First-principles data

Ge2SbAlS5, free-standing 2D crystal, under an in-plane biaxial strain of -0.8%; DFT-HSE06 (remark: doubtful); ionization potential 4.82 eV
In6TeS5, sheet; HSE06@PBE (remark: doubtful); ionization potential 6.79 eV
InGaS3, free-standing 2D crystal; DFT-PBE (remark: doubtful); ionization potential 6.91 eV
GeSe, sheet; DFT-PBE; ionization potential 4.54 eV
ordered W0.5Mo0.5Te2, free-standing 2D crystal, under an in-plane biaxial strain of +1.6%; DFT-r2SCAN; ionization potential 5.03 eV
manganous iodide, free-standing 2D crystal, uniaxial Δa/a_0 = -2%, with a the shortest lattice vector; DFT-PBE; ionization potential 5.16 eV
Mg4I5Br3, sheet, +4.5% biaxial strain in its plane; DFT-PBE; ionization potential 6.82 eV
InGe2SbS5, free-standing 2D crystal, under an in-plane biaxial strain of +2.4%; DFT-PBE (remark: doubtful); ionization potential 5.80 eV
PtSSe, free-standing 2D crystal; MS2 (remark: doubtful); ionization potential 6.56 eV
WSSe, free-standing 2D crystal, under an in-plane biaxial strain of +1.5%; SCAN (remark: doubtful); ionization potential 6.00 eV
GeBiSbTe4, free-standing 2D crystal; DFT-HSE06; ionization potential 5.39 eV
cadmium dichloride, free-standing 2D crystal, under an in-plane biaxial strain of -0.8%; DFT-PBEsol; ionization potential 7.88 eV
gallium monoselenide, free-standing 2D crystal; DFT (LDA); ionization potential 5.54 eV
stannic sulfide, free-standing 2D crystal, under an in-plane biaxial strain of +4%; DFT-PBE; ionization potential 6.97 eV
MgPbO2, free-standing 2D crystal, under an in-plane biaxial strain of +3%; rSCAN (remark: doubtful); ionization potential 4.86 eV
cadmium dibromide, free-standing 2D crystal; DFT-PBE; ionization potential 7.29 eV
thallium gallium ditelluride, free-standing 2D crystal, -1.5% in-plane uniaxial strain perpendicular to the shortest lattice vector; revPBE (remark: doubtful); ionization potential 4.44 eV
Ga2NCl, sheet; PBEsol+D3(BJ); ionization potential 5.76 eV
MoSeTe, free-standing 2D crystal; LAK; ionization potential 5.13 eV
stannous selenide, free-standing 2D crystal, under an in-plane biaxial strain of +1.5%; DFT-PBE; ionization potential 4.42 eV
plumbous bromide, free-standing 2D crystal; DFT-PBEsol; ionization potential 6.90 eV
MnBr2, sheet; DFT-HSE06; ionization potential 7.33 eV
GST-124, free-standing 2D crystal; DFT-PBEsol (remark: doubtful); ionization potential 4.55 eV
BiSb3S6, free-standing 2D crystal; HSE06@PBE (remark: doubtful); ionization potential 6.38 eV
ordered InSe0.5S0.5, free-standing 2D crystal, under an in-plane biaxial strain of -1.2%; DFT-PBEsol (remark: doubtful); ionization potential 6.30 eV
LiBiCl4, free-standing 2D crystal; LAK; ionization potential 7.94 eV
ordered W0.5Mo0.5O3, free-standing 2D crystal, uniaxial Δa/a_0 = +0.5%, with a the shortest lattice vector; DFT-HSE06 (remark: doubtful); ionization potential 9.22 eV
SnCdSe2, sheet, +3% uniaxial strain along a shortest lattice vector; r2SCAN+D3(BJ) (remark: doubtful); ionization potential 5.66 eV
arsenious sulfide, free-standing 2D crystal, using the As2Se3 cell parameters; DFT-r2SCAN; ionization potential 5.91 eV
Bi2BrICl4, free-standing 2D crystal, under an in-plane biaxial strain of +1.5%; HSE06@PBE (remark: doubtful); ionization potential 7.86 eV
indium monoiodide, free-standing 2D crystal, under an in-plane biaxial strain of -1.6%; HSEsol; ionization potential 5.01 eV
zirconium disulphide, free-standing 2D crystal; DFT (LDA); ionization potential 6.49 eV